Computed values

Crystal & Symmetry & Case & Theory & Remark & Conduction-band effective mass [m_0] & experiment \\
\hline
C$_5$H$_{13}$N$_3$O$_3$ & P-1 & -1% isotropic strain within the (001) plane & rVV10 & doubtful: the cell isn't fully relaxed & 8.44 & - \\
cubic SnSrO$_3$ & - & +3% isotropic strain within the (111) plane & GLLB-SC & - & 0.23 & - \\
CH$_7$P$_7$O$_4$ & Pc & - & rVV10 & - & 2.63 & - \\
36H-SiC & - & +4.5% shear deformation between [0001] and [11-20] & r2SCAN & - & 0.53 & unstrained SiC (phase not stated): electron mass = 0.6 m_e (mean value) \\
C4H11NO2 & P21/c & - & r2SCAN+D3(BJ) & - & 1.14 & - \\
C$_4$Cl$_4$S$_3$ & P-1 & at p = 1.5 GPa & r2SCAN+D3(BJ) & - & 1.70 & - \\
TlC4O2F2 & P-1 & - & PBEsol & - & 1.41 & - \\
C$_{18}$H$_{12}$N$_4$ & P-1 & at p = 1.5 GPa & LDA & - & 0.97 & - \\